According to PBE0-D3(BJ)//ωB97X-D3(BJ), gaseous W(CH3O)(OH)Cl2 (remark: strong spin-orbit coupling is left out) has an E(singlet) − E(triplet) of 23.2 kJ/mol.
According to harmonic transition-state theory on RPBE//rev-vdW-DF2, the reaction HCHO* → CH2* + O* on W(110) has a lg(k_fwd/s⁻¹) at 200 °C of 10.2, a lg(k_fwd/s⁻¹) at 300 °C of 10.7, a lg(k_fwd/s⁻¹) at 400 °C of 11.1, a base-10 logarithm of the per-site reverse rate constant in s⁻¹ at 300 °C and unit coverages of -4.3 and a log10 of the reaction probability per gas-surface collision at 300 °C of 0.0.
According to HSE06-D3(BJ)//r²SCAN+rVV10, the reaction MoF6 → MoF5* + F* on amorphous Al2O3 with a surface F density of 7.2 nm⁻² (1.11 nm² of surface per supercell) (remark: r2SCAN+rVV10 missed its lab check on barriers; one patch of a glass that a learned potential made; the slab has a lower form) has a ΔE_TS (vs. separated reactants) of -1.90 eV.
According to transition-state theory on ωB97M-V, the gas-phase reaction BH3 → BH + H2 (remark: not checked against measurements) has a base-10 logarithm of the high-pressure limiting rate constant (in s⁻¹) at 200 °C of -24.9, a base-10 logarithm of the high-pressure limiting rate constant (in s⁻¹) at 300 °C of -17.9 and a base-10 logarithm of the high-pressure limiting rate constant (in s⁻¹) at 400 °C of -13.0.
According to transition-state theory on rev-vdW-DF2//r²SCAN+rVV10, the reaction Mo(cht)(CO)3 → Mo(cht)(CO)3* (between the inhibitors; Mo(cht)(CO)3 = tricarbonyl(cycloheptatriene)molybdenum) at a full inhibitor layer of (dimethylamino)trimethylsilane (bound by SiMe3(NMe2) → SiC5H14N* + ½ H2; 2.0 per nm²) on bare (110) face of molybdenum (supercell area 1.54 nm², p_gas = 10 Pa) (remark: not checked against measurements; from a constrained structure, not a true saddle; the inhibitors move aside, over an unknown barrier; the top may be a constrained point on the way into the layer; with estimated vibrations) has a log10 of the net rate per site in s⁻¹ at 150 °C, ignoring competing reactions of -4.3, a log10 of the net rate per site in s⁻¹ at 250 °C, ignoring competing reactions of -4.3 and a log10 of the net rate per site in s⁻¹ at 350 °C, ignoring competing reactions of -4.2.
According to r2SCAN, an O atom (neighbours Ga at 1.85 Å (which has 4 O), In at 2.07 Å (4 O), In at 2.16 Å (5 O); 2.84 Å from the defect) at an O vacancy (charge +2; the missing O was bonded to 1 In, 1 Ga and 1 Zn; nearest metals Ga at 1.8 Å, Zn at 1.8 Å, In at 2.2 Å, Zn at 2.8 Å and Zn at 3.3 Å) in amorphous InGaZnO4 of low density (5.53 g/cm³) (remark: not checked against measurements; a learned potential made the glass; without the cell's charged background, about 0.2 eV higher per unit of positive charge; with the core hole its sign may differ) has an initial-state chemical shift of the O 1s binding energy from its mean in the defect-free film of 0.04 eV and a defect-induced initial-state shift in the O 1s binding energy of the same atom of 0.42 eV.
At the LAK on r²SCAN geometries level, InGaZnO4 in the R3m structure with 11.1% Hf occupancy of the Ga positions (dopant density 1.4×10²¹ cm⁻³) (layered Ga/Zn ordering, periodically repeated neutral impurities, r2SCAN lattice of the pure host crystal, spin-orbit coupling not included) (remark: the same calculation in HSE06 missed its lab check) shows a Fermi energy measured from the top of the valence band of 3.359 eV, a blue shift of the absorption edge of 1.392 eV, a conduction-electron optical mass m_opt of 0.472 m0 and an unscreened Drude plasma energy of 2.00 eV.
According to r²SCAN with HSE06 band edges, the C interstitial (C_i) in HfZrO4 (hafnium zirconium oxide) (#2) (atomically ordered alloy, growth limit most favourable to defect formation, carbon chemical potential of 0 eV measured from the element) (remark: a lower state may be missing; an unsure finite-size correction; not checked against measurements) has a defect formation energy at the valence band maximum (q = +4) of -5.49 eV.